First-principles data

r²SCAN+rVV10 gives a parallel bilayer of MoGe2N4 with its upper layer shifted 5/12 of the cell's long diagonal from AbBcBbA AbBcBbA stacking (sites lettered from the bottom, anions in capitals, AbBcBbA BcCaCcB is at 1/3) (remark: not checked against measurements) an energy relative to AbBcBbA BcCaCcB stacking of 9.67 meV per unit cell, a van der Waals gap (distance between facing atomic planes) of 2.890 Å and a dipole potential step (upper vacuum relative to lower vacuum) of 81.2 mV.
rev-vdW-DF2 predicts that an ordered monolayer of the phosphonic acid C11H23O3P (R-PO(OH)2 → RPO3H* + H*, R = undec-10-enyl, H* on a surface anion) on bare m-ZrO<sub>2</sub>(-111) surface (molecules packed at 2.25 per nm², 1 to a cell) (remark: this kind of calculation missed its lab check; such tilts were far too large; protons moved, so the layer isn't quite the equation's product) has a chain tilt angle from the surface normal of 69 deg.
DD-r²SCAN + one-dimensional multiphonon theory with HSE06 coupling gives a fluorine-on-oxygen substitution neighboring an indium-on-hafnium substitution in m-HfO<sub>2</sub> (O site type: 3 × Hf at mean 2.08 Å, spin polarization 1 μB at q = -1 and 0 μB at q = -2) (remark: one charge is never the lowest (negative U); it has rearranged away from the named sites; one vibration describes it poorly; from an extrapolated curve; such values missed their lab check badly, and real capture can be far faster) an electron-capture cross section of the -1 charge state at 300 K, direct multiphonon process of 1.9e-16 cm².
RPBE//rev-vdW-DF2 gives the reaction AlH3(N(CH3)3)* → AlH2(N(CH3)3)* + H* on Al/Ir-terminated IrAl(110) precovered with 2.9 PF3 per nm² (1.02 nm² cell) an energy of the activated complex relative to the reactant in the gas phase of -1.73 eV and a coverage-induced shift of the transition-state energy from its clean-surface value, both relative to the gas phase of 0.87 eV.